Calculated properties

tetragonal TiRh2Pd in P4/mmm, neutral Ti-site vacancy, 32-atom cell; rev-vdW-DF2; DOS near EF (about ±0.4 eV) 0.948 states/eV per atom
hexagonal Mg6YAg4 in P-6m2, neutral Mg-site vacancy (13-fold site), 33-atom cell; GAM; DOS near EF (about ±0.4 eV) 0.453 states/eV per atom
orthorhombic Hf2ZrN in Cmmm; GGA-PBEsol; DOS near EF (about ±0.2 eV) 0.443 states/eV per atom; avg. Fermi velocity vF 4.078 10⁵ m/s; Hill shear modulus 71.70 GPa; Hill Young's modulus EH 184.6 GPa; Voigt-Reuss-Hill Poisson ratio ν_VRH 0.287; longitudinal sound velocity vl (polycrystalline) 4.638 km/s
monoclinic K2Se5 in C2/m; GW (G₀W₀@r2SCAN); computed minimum direct band gap 2.116 eV
VSnSSe3 in Pm; HSE06+D3(BJ); max. atomic spin moment ms 1.360 μ_B
tetragonal Y2Ir3PtSi4 in P-4m2, neutral Ir-site vacancy (4-fold site), 30-atom cell; r2SCAN+D3(BJ); DOS near EF (about ±0.4 eV) 0.420 states/eV per atom
Au4In7Bi in P-43m, neutral In vacancy (site 2 of 3), 24-atom cell, from the pure elements; AM05 (remark: doubtful: it includes the strain energy of another functional's geometry); formation enthalpy 1.35 eV
Ca4Zn2Al in R-3m; rMS-RPBEl (remark: doubtful: it includes the strain energy of another functional's geometry); ΔEf -0.09 eV per atom
AgCuF6 in R-3, (11-20) surface, 7.9 Å film; HISS; IP 11.12 eV
tetragonal ZrTiSi in I4/mmm, (001) slab, 7.3 Å film; r²SCAN; DOS near EF (about ±0.2 eV) 1.114 states/eV per atom
rhombohedral Al2NP in R3m; r²SCAN; a-axis lattice constant 3.458 Å; unit-cell edge length c 17.35 Å; crystal density 2.743 g/cm^3; mean NN distance 2.025 Å; shortest nearest-neighbor distance 1.896 Å
beta-ThSi2, neutral Si self-interstitial, 24-atom cell, Si-rich; PET-MAD-S 1.6 (machine-learned potential); formation enthalpy 2.88 eV
CaAl2Te4 in I422, (100) surface, 8.0 Å film; mTASK; computed minimum direct band gap 3.587 eV
orthorhombic Sc6ZnAl5 in Cmmm; MACE-MPA-0 (machine-learned potential); Hill shear modulus 50.99 GPa; Hill Young's modulus EH 126.1 GPa; Voigt-Reuss-Hill Poisson ratio ν_VRH 0.237; longitudinal sound velocity vl (polycrystalline) 6.637 km/s; transverse elastic wave velocity in the polycrystal 3.899 km/s; Debye temperature from elastic wave velocities 478.9 K
cubic Ni2Si in Fm-3m, (111) slab, 9.1 Å film; DFT-LDA; DOS near EF (about ±0.2 eV) 0.532 states/eV per atom
orthorhombic Zr2IrPtSi2 in Pmn21, (100) slab, 7.8 Å film; HSE (remark: doubtful: it includes the strain energy of another functional's geometry); surface energy γ 2.61 J m⁻²